Crystal	Space group	System	experimental value	Method	Theoretical maximum bandgap in the neighbourhood of the Fermi energy [eV]	Theoretical E_LUMO − E_HOMO [eV]
wurtzite aluminium nitride	P6₃mc	under +1% of biaxial strain in the (0001) plane	unstrained AlN (2H, P63mc): band gap 6.2 eV (300 K)	AM05	4.022	4.022
Ga₃InSe₂S₂	P3m1	-	-	r2SCAN+rVV10	1.374	1.374